Calculated properties

Calculations on the gas-phase ligand exchange WO2Cl2 + HN(CH3)2 → WO2(N(CH3)2)Cl + HCl with ωB97X-D3(BJ) yield a length of the newly formed W–N bond in the first product of 1.91 angstrom, a Mayer bond order of the new W-N bond in the first product of 1.19, a Hirshfeld partial charge on the W atom of the first product of 0.77 e, a r(H–Cl) for the bond formed in the second product of 1.28 angstrom and a Mayer bond order of the new H-Cl bond in the second product of 0.99.
With ωB97X-D3(BJ), we obtain for the transition state of the gas-phase silylation W((CH3)3CN)2(N(CH3)2)2 + Si2H6 → W((CH3)3CN)2(N(CH3)2)(SiH3) + SiH3N(CH3)2 (singlet path) a W···N separation in the bond undergoing cleavage of 2.18 angstrom, a Mayer bond order of the breaking W–N bond of 0.50, a r_Si–Si (bond being broken) of 2.51 angstrom, a Mayer bond order of the breaking Si-Si bond of 0.68, a forming W–Si bond length of 2.81 angstrom and a Mayer bond order (MBO) of the W–Si bond being formed of 0.47.